Within PET-OMat-S (machine-learned potential), TaCo (space group #11) is found to have a formation energy of -0.2 eV atom⁻¹.
Within SCAN, YScAl2N4 (space group #119) (remark: doubtful: it includes the strain energy of another functional's geometry) is found to have a formation energy of -1.5 eV atom⁻¹.
Hf2InN (space group #194) was studied in TPSS (remark: doubtful: it includes the strain energy of another functional's geometry), where its formation energy equals -1.1 eV atom⁻¹.
Within MACE-MPA-0 (machine-learned potential), Sc3CrHf3N8 (space group #166) is found to have a formation energy of -1.6 eV atom⁻¹.
Within DFT (PBEsol), SrCaCu4O6 (space group #11) is found to have a formation energy of -1.4 eV atom⁻¹.
WAlO4 (space group #65) was studied in DFT-LDA (remark: doubtful: it includes the strain energy of another functional's geometry), where its formation energy equals -2.8 eV atom⁻¹.
SrBi2S4 (space group Cmcm) was studied in DFT (PBEsol), where its formation energy equals -0.9 eV atom⁻¹.
SbPSe (space group #129) was studied in rev-vdW-DF2 (remark: doubtful: it includes the strain energy of another functional's geometry), where its formation energy equals 0.1 eV atom⁻¹.
VMoSi3C5 (space group #156) was studied in r²SCAN+rVV10 (remark: doubtful: it includes the strain energy of another functional's geometry), where its formation energy equals -0.1 eV atom⁻¹.
Within r2SCAN meta-GGA, Ba3Mg2Cu2As4 (space group #164) is found to have a formation energy of -1.0 eV atom⁻¹.
Within DFT (PBEsol), Ca2SiTe4 (space group #74) (Imma ordered phase, 62% dissimilar pairs) is found to have a formation energy of -0.6 eV atom⁻¹.
Within LAK, Ag7Sn2 (space group #164) (remark: doubtful: it includes the strain energy of another functional's geometry) is found to have a formation energy of 0.1 eV atom⁻¹.
Within r2SCAN meta-GGA, Sr3Y4O9 (space group #146) is found to have a formation energy of -3.5 eV atom⁻¹.
iodide of Millon's base (Hg2NI) was studied in r2SCAN meta-GGA, where its formation energy equals 0.2 eV atom⁻¹.
Y2Zn2Tl (space group #127) was studied in r2SCAN meta-GGA, where its formation energy equals -0.4 eV atom⁻¹.
TlAgMnSnBr6 (space group #146) was studied in MS2 (remark: doubtful: it includes the strain energy of another functional's geometry), where its formation energy equals -0.7 eV atom⁻¹.
CoNiV2As4 (space group #164) was studied in r2SCAN meta-GGA, where its formation energy equals -0.4 eV atom⁻¹.
B4N2PSb (space group #8) was studied in r²SCAN+rVV10, where its formation energy equals -0.1 eV atom⁻¹.
Within r2SCAN meta-GGA, CaCoRh4P2 (space group #71) is found to have a formation energy of -0.7 eV atom⁻¹.
Within MACE-MPA-0 (machine-learned potential), CrPtAl (space group #194) (remark: not the ground state) is found to have a formation energy of -0.5 eV atom⁻¹.
Within r2SCAN meta-GGA, V2Al (space group #63) is found to have a formation energy of -0.2 eV atom⁻¹.
PtPd2Tl (space group #123) was studied in optB88-vdW, where its formation energy equals -0.1 eV atom⁻¹.
Within r2SCAN meta-GGA, YTaPb (space group P4/nmm) is found to have a formation energy of -0.3 eV atom⁻¹.
NiAu3InBi (space group #156) was studied in DFT-LDA (remark: doubtful: it includes the strain energy of another functional's geometry), where its formation energy equals 0.1 eV atom⁻¹.
Within RPA@r²SCAN, CaCuAs (space group #187) (remark: doubtful: it includes the strain energy of another functional's geometry) is found to have a formation energy of -0.8 eV atom⁻¹.
HfCoAl5 (space group P4/mmm) was studied in PET-OMat-S (machine-learned potential), where its formation energy equals -0.5 eV atom⁻¹.
SbAs7O12 (space group P1) was studied in PBEsol+D3 (remark: doubtful: it includes the strain energy of another functional's geometry), where its formation energy equals -1.1 eV atom⁻¹.
Within DFT-LDA, BaSF (space group #12) is found to have a formation energy of -3.1 eV atom⁻¹.
Cu6SnWSe8 (space group F-43m) was studied in PET-OMAD-S (machine-learned potential), where its formation energy equals -0.3 eV atom⁻¹.
RuRh2In3 (space group #123) was studied in r2SCAN meta-GGA, where its formation energy equals -0.4 eV atom⁻¹.
Within DFT (PBEsol), Sc8Si (space group #139) is found to have a formation energy of -0.1 eV atom⁻¹.
Within DFT-LDA, SrCuInS3 (space group #63) (remark: doubtful: it includes the strain energy of another functional's geometry) is found to have a formation energy of -1.2 eV atom⁻¹.